Computed values

PBEsol on rescaled r2SCAN geometries predicts that one I atom captured by the Ni monovacancy in intermetallic Ni$_{3}$Al (Pm$\bar{3}$m, #221) (I coordinated by 11 Ni and 1 Al, one Al displaced from its lattice site onto the Ni sublattice) (remark: not checked against measurements; run without spin, though r2SCAN would give the crystal moments; the lowest interstitial has a host atom off its site, which may take a high barrier to reach; in the undisturbed crystal it would dissolve less, bind to vacancies much more strongly and perhaps move faster; the small cell strains the interstitial, raising its energy) has a binding energy of interstitial iodine to the vacancy excluding ZPE (positive for attraction) of 5.14 eV and an I–vacancy binding energy (relative to interstitial I, positive for attraction, with r2SCAN ZPE correction) of 5.15 eV.